hexagonal C<sub>2</sub>SbY<sub>3</sub> (space group P6<sub>3</sub>/mmc) / r²SCAN / principal component of the electric field gradient at the carbon site: -0.15 ×10²¹ V/m² / quadrupole asymmetry parameter for carbon: 0.00 / principal component of the electric field gradient at the antimony site: -45.0 ×10²¹ V/m² / quadrupole asymmetry parameter for antimony: 0.00 / Sb NQCC (absolute value): 591 MHz / maximum antimony nuclear quadrupole resonance (NQR) frequency: 177 MHz
monoclinic C<sub>10</sub>H<sub>10</sub>Br<sub>2</sub>Cl<sub>4</sub>CuN<sub>2</sub> (space group C2/c) / r²SCAN+rVV10 / principal component of the electric field gradient at the nitrogen site: 2.69 ×10²¹ V/m² / quadrupole asymmetry parameter for nitrogen: 0.14 / N NQCC (absolute value): 1.33 MHz / maximum nitrogen nuclear quadrupole resonance (NQR) frequency: 1.05 MHz / principal component of the electric field gradient at the copper site: -15.2 ×10²¹ V/m² / quadrupole asymmetry parameter for copper: 0.00
Cs4RhO5 (space group I4) / r²SCAN / principal component of the electric field gradient at the cesium site: -13.0 ×10²¹ V/m² / quadrupole asymmetry parameter for cesium: 0.90 / Cs NQCC (absolute value): 1.07 MHz / maximum cesium nuclear quadrupole resonance (NQR) frequency: 0.210 MHz / principal component of the electric field gradient at the rhodium site: 21.5 ×10²¹ V/m² / quadrupole asymmetry parameter for rhodium: 0.00
CsCuS4 (space group P212121) / r²SCAN+rVV10 / principal component of the electric field gradient at the cesium site: -5.17 ×10²¹ V/m² / quadrupole asymmetry parameter for cesium: 0.78 / Cs NQCC (absolute value): 0.428 MHz / maximum cesium nuclear quadrupole resonance (NQR) frequency: 0.086 MHz / principal component of the electric field gradient at the copper site: -2.75 ×10²¹ V/m² / quadrupole asymmetry parameter for copper: 0.53